Computed values

With r2SCAN meta-GGA, we obtain for cleavage through a sheet of In on Mo sites in the (100) plane of molybdenum (Mo) (space group Im-3m) (Γ_In = 2.52 nm⁻² (1 per 4 primitive 2D cells), cell charge q = 0, cleaved between atomic planes spaced by 1.58 Å) (remark: r2SCAN probably overstates the clean faces' magnetism) a largest local moment μ_max for a cleavage gap opened by 2.2 Å without relaxation of 0.78 μ_B and a maximum local magnetic moment at large rigid separation of 0.94 μ_B.
With r2SCAN meta-GGA, we obtain for an O self-interstitial (O(i)) in cubic yttrium(III) oxide (total magnetic moment 1 μB for q = -1 and 0 μB for q = -2) (remark: one charge is never the lowest (negative U); such barriers missed their lab check, and real ones can be far lower) a classical barrier for electron capture at charge state -1 (configuration-coordinate diagram) of 0.64 eV.
Calculations on the reaction P-O + H2S → P-SH + H-O of one molecule with one P-O bond in BPSG (Si28B6P4O75 model, Si:B:P = 14:3:2) (single representative site, bond length 1.56 Å, bond angle 134° at the leaving O, nearest neighbors 4 O for the attacked P and 1 P and 1 Si for the leaving O) with r²SCAN on r²SCAN+rVV10 geometries (remark: not checked against measurements; the glass is a bond-switching model) yield an initial-state energy (molecule next to the bond) referenced to the free gas and the bare glass of 0.91 eV.
Calculations on Re adatom on a free-standing 1H-WSe2 monolayer containing a single top-layer Se vacancy with rev-vdW-DF2 on r²SCAN+rVV10 geometries (remark: the same calculation in r2SCAN+rVV10 missed its lab check) yield an adsorption energy at the most stable site, relative to the isolated atom (positive = bound) of 4.81 eV, a transition-state energy relative to the isolated atom, for passage through the sheet of -2.57 eV, a ΔE at the most stable site, relative to an adatom on the defect-free sheet of -3.86 eV and an energy difference between the penetration transition state and an adatom on the pristine sheet, positive if the transition state is higher of -1.62 eV.